Simulation summary

Formula, Space group, Case, Functional, Remark, Result
gaseous VCl3(NHtBu)⁺, -, "singlet, cation of: (tert-butylamido)trichlorovanadium", B2GP-PLYP-D3(BJ)//ωB97X-D3(BJ), the ion is at best metastable, singlet–triplet electronic energy gap (ET − ES) 1.61 eV
bixbyite In2O3, "Ia-3, no. 206", "complex of H in an interstitial position and a native O interstitial (H(i)–O(i)), net spin 0 μB at charge +1 and 1 μB at charge 0, in a metastable form at charge +1", DD-r2SCAN, a lower electronic state was found; one charge is never the lowest (negative U); one vibration describes it poorly; from an extrapolated curve; such values missed their lab check, Huang–Rhys factor S for relaxation in charge state 0 from the geometry of charge state +1 130
"Pca2₁ Hf0.5Zr0.5O2 with 12.5% Gd on cation sites, compensated by vacancies on 3.12% of O sites", -, "(001) film at 0% biaxial strain, one quasi-random Hf14Zr14Gd4O62 cell, lowest unconstrained path found for polarization reversal in 32 formula units", DFT (r2SCAN), not checked against measurements, "transition-state energy for polarization switching, relative to the initial polar state 68.1 meV per formula unit"
amorphous InGaO_x (In/Ga = 3/1), -, "O atom (bonded to 1 In and 2 Ga; to 2 In and 2 Ga without the defect; 3.15 Å from the defect) at an O vacancy (charge +2; the missing O was bonded to 2 In and 1 Ga; nearest metals Ga at 2.1 Å, In at 2.5 Å, In at 2.7 Å, In at 3.1 Å and In at 3.2 Å)", DFT (r2SCAN), such values missed their lab check; a learned potential made the glass, nuclear quadrupole coupling constant C_Q of ¹⁷O 4.11 MHz; asymmetry ηQ of the quadrupole coupling tensor 0.69
"SiO2(101) (α-cristobalite, 4.9 single silanols/nm²)", -, "reaction O-SiHMe(OEt)* + H2O → O-SiHMe(OH)* + EtOH (co-reactant's ligand exchange; following O-H* + SiHMe(OEt)2 → O-SiHMe(OEt)* + EtOH; the grafted Si is bonded to one O of the surface), 1.63 nm² cell", HSE06-D3(BJ)//r2SCAN+rVV10 with a CCSD(T) cluster correction, r2SCAN+rVV10 missed its lab check on barriers; a higher saddle may lie on the way, energy barrier relative to the adsorbed reactants 1.42 eV; TS energy relative to isolated reactants 0.67 eV; transition-state energy relative to the adsorbed products 1.40 eV
polar Pca2₁ ZrO2 with cation-site fractions of 3.12% Ga and 3.12% V, -, "stress-free, one quasi-random Zr30GaVO64 cell, lowest unconstrained path found for polarization reversal in 32 formula units", DFT (r2SCAN), not checked against measurements, "transition-state energy for polarization switching, relative to the initial polar state 8.7 meV per formula unit"
"a-Si2N2O with NH2, OH and NH at 1.7, 3.4 and 3.4 per nm² respectively, after adsorption of 6.8 HF per nm²", -, 1.18 nm² cell, r2SCAN+rVV10, "a rebuilt layer, which a real surface needn't reach; one patch of a glass that a learned potential made; the starting surface has a lower form", "avg. Bader partial charge, added F on 1 Si -0.87 e; d(F-Si), mean for added F bonded to 1 Si 1.585 Å"
gas-phase ion-pair formation e⁻ + Nb(O)H(OiPr)2 → NbO(OiPr)2⁺ + H⁻ + e⁻, -, -, ωB97M-V//ωB97X-D3(BJ), not checked against measurements, 0 K thermochemical limit for the reaction 9.30 eV
zb-Al0.75Sc0.25N supercell whose cation sublattice is 2.08% beryllium and whose anion sublattice is 2.08% oxygen, -, "stress-free, one quasi-random Al35Sc12BeN47O cell", r2SCAN+rVV10, not checked against measurements, lattice constant a 4.483 Å
amorphous GaZnO_x (Ga/Zn = 1/2), -, "Zn atom (bonded to 4 O; 2.72 Å from the defect) at an O vacancy (charge 0; the missing O was bonded to 1 Ga and 3 Zn; nearest metals Zn at 1.4 Å, Ga at 1.7 Å, Zn at 2.5 Å, Zn at 2.7 Å and Zn at 2.8 Å)", HSE06 on r2SCAN geometries, such values missed their lab check; a learned potential made the glass, ⁶⁷Zn C_Q 26.8 MHz
"Pca2₁ Hf0.5Zr0.5O2 with 3.12% Sr on cation sites, compensated by vacancies on 1.56% of O sites", -, "(111) film at +2% biaxial strain, one quasi-random Zr16Hf15SrO63 cell, uniform polarization reversal with the polar and spacer layers swapping roles", r2SCAN+rVV10, not checked against measurements; another path to the same state is lower, "transition-state energy for polarization switching, relative to the initial polar state 70.9 meV per formula unit"
product complex of the gas-phase abstraction Ni(tmeda)Cl2 + F → Ni(CH3N(CH2)CH2CH2N(CH3)CH3)Cl2 + HF, -, doublet; tmeda: tetramethylethylenediamine, ωB97M-V//ωB97X-D3(BJ), not checked against measurements; spin-contaminated, enthalpy change from the free reactants at 298 K -253.2 kJ mol⁻¹
the reaction SiH2I2* → SiHI2* + H* on Si-terminated tetragonal WSi2(112) precovered with 4.8 CH3 per nm², -, 1.24 nm² cell, harmonic transition-state theory on RPBE//rev-vdW-DF2, "the surface itself rearranges; the layer rearranges into a higher form than its reference, and a lower one may exist", "lg(k_rev/s⁻¹) at 300 °C, site-normalised, unit coverages 6.1; decadic logarithm of the reactive sticking coefficient at 300 °C in the absence of blocking by the layer -23.7"
the aqueous cleavage of the Si-O bond of Si(OH)2-O in the ring Si(OH)2O(SiH2O)2 (a cluster model of strained SiO2) by H3PO4 with H3O⁺, -, "3 further explicit waters, etchant at 1 mol/L, its parts already together, associative path", B3LYP-D4/C-PCM, this method missed its lab check, increase in Gibbs energy at 25 °C across the pair of points setting the barrier in ωB97M-V 58.3 kJ mol⁻¹
outward migration of hydrogen at the Al/Ru-terminated (110) surface of RuAl, -, "1.3 H atoms/nm², from its most stable site 2.15 to 4.3 Å deep to that up to 2.15 Å deep, no tunneling", BEEF-vdW + harmonic transition-state theory on rescaled rev-vdW-DF2 geometries and vibrations, not checked against measurements, base-10 logarithm of the rate constant in s⁻¹ at 200 °C 11.4; base-10 logarithm of the rate constant in s⁻¹ at 300 °C 11.7; base-10 logarithm of the rate constant in s⁻¹ at 400 °C 12.0
bimolecular gas-phase exchange PtF6 + Al(CH3)2Cl → PtClF5 + Al(CH3)2F, -, -, r2SCAN-D4//ωB97X-D3(BJ), not checked against measurements; strong spin-orbit coupling is left out, 298 K reaction enthalpy -94.2 kJ mol⁻¹
2H-MoTe2, -, "Pd in an interstitial position (Pd(i)), with the pure elements as reservoirs", r2SCAN+rVV10 with HSE06 band edges, a lower state may be missing; not checked against measurements, defect formation energy E^f for a mid-gap Fermi level 0.75 eV; stable charge state q at midgap EF 0.00 e
clean m-HfO2(001), -, "Cl atom (bonded to 2 Hf of the surface; Cl-surface Hf 2.51 to 2.79 Å) of reacted Si2Cl6 (split into Cl4Si2 (on O) and 2 × Cl (on Hf)), coverage 0.95 per nm²", r2SCAN ΔSCF on r2SCAN+rVV10 geometries, "its lab check passed, but had no case like this; the surface is metastable, as it has a lower form; other products may be lower", "Cl 2p3/2 binding energy (referenced to the vacuum level of the adsorbate-free surface, calibrated to one measured line) 204.89 eV"
"initially bare MgO(100), then modified (O replaced by 2 F: 0.7 per nm²)", -, "recoil ejection of MgF from the surface, kick along the outward normal to the group MgF as a whole with ligands that it shared with its neighbours, which has 4 Mg-O, 1 Mg-F and 1 F-Mg bonds to the surface and whose Mg lies 1.41 Å below the highest atom, 1.41 nm² cell at 0 K", r2SCAN molecular dynamics, not checked against measurements; the threshold for a recoil of one of its atoms alone could be quite different, threshold recoil energy 11.4 eV; ratio of the recoil energy threshold to the removal energy with atoms held fixed 1.25
bare TiN(100) + 8.4 O/nm², -, "recoil ejection of TiO from the surface, kick along the outward normal to the group TiO as a whole with ligands that it shared with its neighbours, which has 5 Ti-N and 1 O-Ti bonds to the surface and whose Ti lies 1.80 Å below the highest atom, 0.71 nm² cell at 0 K, one trajectory after a recoil of 13.85 eV", r2SCAN molecular dynamics, -, "peak restoring force on the TiO group 6.32 eV/Å; outward z-displacement of TiO at the point of maximum force 1.05 Å; θ of ejected TiO (from the normal, on clearing the surface) 50 degrees; lateral kinetic energy of TiO as it clears the surface 1.10 eV; rotation-vibration kinetic energy of the TiO fragment as it breaks free of the surface 0.14 eV; kinetic energy of the substrate when the TiO group clears the surface 1.81 eV"
individual Co adatom at the Ti(0001) B-step with triangular microfacets, -, -, transition-state theory on r2SCAN+rVV10 with PBEsol's prefactor, this method missed its lab check on barriers, single-path rate of adatom descent at the step via the hopping mechanism at 25 °C 6.3e-09 s⁻¹; single-path rate of adatom descent at the step via the hopping mechanism at 100 °C 8.7e-05 s⁻¹; single-path rate of adatom descent at the step via the hopping mechanism at 250 °C 4.5 s⁻¹; single-path rate of adatom descent at the step via the hopping mechanism at 400 °C 1900 s⁻¹
single adatom of Co on the Ir(111) substrate capped with one pseudomorphic Pt layer, -, -, DFT (PBEsol), the same calculation in r2SCAN+rVV10 missed its lab check on metal adatoms; the added element's arrangement is assumed, adatom binding energy relative to the free atom (negative = bound) -3.978 eV
unpassivated a-Al2O3, -, "one impact of a neutral 15 eV Ar atom, incident along the normal, on a line that passes 0.79 Å from O 0.6 Å below the top and 0.88 Å from Al 1.2 Å below the top, slab at 0 K", r2SCAN molecular dynamics, "not checked against measurements; the total energy wasn't well conserved; one trajectory, not a mean; a learned potential made the glass", KE of reflected Ar 1.53 eV; E_out/Ein for reflected Ar 10.2 %
ZB GaAs, -, "complex of a Sn substitutional on Ga and a vacancy on the As sublattice (SnGa–VAs), charge +2, atom: As with 3 Ga at 2.44 to 2.48 Å and 1 Sn at 2.70 Å, 2.7 Å from the defect", HSE06 ΔSCF on r2SCAN geometries, such values missed their lab check; one k-point can split like atoms by about 0.3 eV, As 3d core-level shift relative to the perfect crystal 0.36 eV
interstitial O near the interface of amorphous HfO2 on amorphous InGaZnO4, -, "0.0 Å into the amorphous HfO2 from interface 1, bonded to 2 O at charge +2, bonded to 1 Ga + 1 Hf + 1 Zn at charge -2", hybrid DFT (HSE06), one site in one model; one charge is only metastable; the glass itself may hold the carrier; includes a wider rearrangement of the stack; the defect moves or rebonds away from this site; not converged with the cell's size; its depth differs with its charge; this method missed its lab check; includes rebonding, "mass-weighted atomic displacement on charge capture or emission, ΔQ (-1/-2) 51.6 amu^½ Å"
amorphous Ga-Zn oxide (Ga:Zn = 2:1), -, "O atom (bonded to 2 Ga and 1 Zn at 1.84 to 1.94 Å) (the 3rd highest in coupling of 3 such), defect-free, quenched sample 5", LAK on r2SCAN geometries, such values missed their lab check; a learned potential made the glass, nuclear quadrupole coupling constant C_Q of ¹⁷O 3.64 MHz
gas-phase dissociation MgCp(SiMe3) → MgCp + SiMe3, -, -, PBE0-D3(BJ)//ωB97X-D3(BJ), not checked against measurements, BDE(0 K) 2.35 eV
baddeleyite (ZrO2), -, "complex of a La substitutional on Zr and an Y substitutional on Zr (LaZr–YZr), charge -1, spin 1/2, about C1 symmetry, nucleus: Zr with 7 O at 2.02 to 2.37 Å, 2.08 Å from the atom with the most spin", hybrid DFT (HSE06), this charge is never the stable one; the isotropic part is numerically unsure by about 3 MHz; the isotropic part lacks core polarization, isotropic hyperfine parameter a for zirconium-91 15.8 MHz
wurtzite ZnO, -, "Br substitutional on O (BrO), charge +1, no free-carrier scattering, 1e20 defects/cm³", PBEsol (partly with r2SCAN force constants) + T-matrix and Boltzmann transport, the same calculation in r2SCAN missed its lab check on dopants that give free carriers; the defect's scattering is probably a little low, average rate of phonon scattering by defects at 1.5 THz from bond-stiffness changes alone 2.4 ns⁻¹; average rate of phonon scattering by defects at 2 THz from bond-stiffness changes alone 27 ns⁻¹; average rate of phonon scattering by defects at 3 THz from bond-stiffness changes alone 56 ns⁻¹; average rate of phonon scattering by defects at 4 THz from bond-stiffness changes alone 46 ns⁻¹
wurtzite GaN, "P63mc, no. 186", "Mo(i) diffusion, path: the lowest for long-range travel within one plane, charge +2", hybrid DFT (HSE06), a rival form or path lies close; the supercell may bias an open shell's anisotropy; a loosely converged saddle; not checked against measurements, "lowest principal value of the elastic dipole difference, saddle point minus orientation-averaged ground state (positive = expansive) 1.0 eV; ΔP2 (ΔP1 ≤ ΔP2 ≤ ΔP3), principal values of the saddle-point elastic dipole minus the orientation-averaged ground-state dipole, positive = expansive 3.7 eV; largest principal value of the saddle-point elastic dipole tensor relative to the orientationally averaged ground-state dipole tensor (positive for lattice expansion) 14.4 eV"
Hf, "P63/mmc, no. 194", Pt substituting for Hf at the I2 intrinsic stacking fault on (0001), DFT (r2SCAN), -, "nearest-neighbor distance of Pt on the site nearest the fault plane 2.935 Å; distance between Pt and its closest neighboring atom, far from the fault 3.047 Å; relaxation volume at a bulk-like site far from the fault plane -10.6 Å3"
(100) germanium with a 2×1 dimer reconstruction and every dimer atom singly H-terminated, -, "etch step (*Ge)2(*GeH)Ge• + CH3F(g) → (*Ge)2(*GeH)GeF + CH3(g) (the dangling bond taking F from CH3F), 1.28 nm² cell", transition-state theory on RPBE//r2SCAN+rVV10, r2SCAN+rVV10 missed its lab check on barriers; semilocal DFT tends to lower or remove radicals' barriers, log base 10 of the number of barrier crossings per second per open site from the gas at 25 °C and 1 Torr -11.8; log base 10 of the number of barrier crossings per second per open site from the gas at 250 °C and 1 Torr -4.9; log base 10 of the number of barrier crossings per second per open site from the gas at 600 °C and 1 Torr -0.9